crystal	case	functional	remark	result
amorphous SiO$_{2}$ with a surface OH density of 4.1 nm⁻²	band of the torsion of OH bonded to Si (one mode per cell) at the reacting site before the step O-H* + O-Ru(EtCp)* → (O)2Ru* + EtCpH (earlier: Ru(EtCp)(dmpd) binds at O-H and loses dmpd as Hdmpd; dmpd = 2,4-dimethylpentadienyl), A$_{cell}$ = 1.5 nm²	rev-vdW-DF2	such values missed their lab check in r2SCAN+rVV10; one small patch, and a learned potential made the glass	harmonic frequency 928 cm^-1
non-crystalline In–Ga–Zn oxide with [In]:[Ga]:[Zn] = 3:2:1	In atom (bonded to 4 O; to 6 O without the defect; 3.59 Å from the defect) at an O vacancy holding two H (charge 0; as two H on metals; the missing O was bonded to 2 In and 2 Ga; nearest metals Ga at 1.6 Å, Ga at 1.9 Å, In at 2.9 Å, In at 3.4 Å and In at 3.5 Å)	LAK on r2SCAN geometries	such values missed their lab check, which had only other elements; a learned potential made the glass; includes a lasting rearrangement of the glass	¹¹⁵In quadrupolar coupling constant C_Q 247 MHz